Simulation summary

[GGA-PBEsol] BaPbC4N4S4 (C2) (remark: without LO-TO splitting): highest Γ-point phonon frequency = 2042 cm^-1
[GGA-PBEsol] tetragonal ZnInGe (zinc indium germanide) (No. 129) (remark: without LO-TO splitting): highest Γ-point phonon frequency = 163 cm^-1
[GGA-PBEsol] CaHgIn2F10 (P-1) (remark: without LO-TO splitting): highest Γ-point phonon frequency = 540 cm^-1
[rVV10] trigonal Zr2S3Te (No. 156) (remark: without LO-TO splitting): highest Γ-point phonon frequency = 313 cm^-1
[HSE] trigonal Ti6O (titanium oxide) (No. 162) (remark: without LO-TO splitting): highest Γ-point phonon frequency = 511 cm^-1
[PET-OMat-S (machine-learned potential)] cubic Sr2Ge (strontium germanide) (No. 225) (remark: without LO-TO splitting): highest Γ-point phonon frequency = 119 cm^-1
[GGA-PBEsol] tetragonal Zr-Zn-Al compound Zr3ZnAl2 (No. 123) (remark: without LO-TO splitting): highest Γ-point phonon frequency = 294 cm^-1
[GGA-PBEsol] monoclinic SrAl2O4 (strontium aluminum oxide) (No. 5), (010) biaxial strain, ε = -1.5% (remark: without LO-TO splitting): highest Γ-point phonon frequency = 902 cm^-1
[GGA-PBEsol] monoclinic AuAsTe4 (No. 12), at 3 gigapascals (remark: without LO-TO splitting): highest Γ-point phonon frequency = 169 cm^-1
[HSE] hexagonal Y3CuSnS7 (yttrium copper tin sulfide) (No. 173) (remark: without LO-TO splitting): highest Γ-point phonon frequency = 394 cm^-1
[GGA-PBEsol] MnP-type PdSi, (001) biaxial strain, ε = -1% (remark: without LO-TO splitting): highest Γ-point phonon frequency = 388 cm^-1
[PET-MAD-S 1.6 (machine-learned potential)] Pb3SnSSe3 (Cm) (remark: without LO-TO splitting): highest Γ-point phonon frequency = 183 cm^-1
[GGA-PBEsol] Ta2W2CN3 (Pmm2) (remark: without LO-TO splitting): highest Γ-point phonon frequency = 684 cm^-1
[r²SCAN] rhombohedral MgSi2 (magnesium silicide) (No. 166) (remark: without LO-TO splitting): highest Γ-point phonon frequency = 451 cm^-1
[GGA-PBEsol] YScIn2N4 (P4mm), +2% biaxial strain in the (001) plane, other dimensions held (remark: without LO-TO splitting): highest Γ-point phonon frequency = 598 cm^-1
[r²SCAN] cubic Nb-Ni compound NbNi5 (No. 216), at 4 gigapascals (remark: without LO-TO splitting): highest Γ-point phonon frequency = 467 cm^-1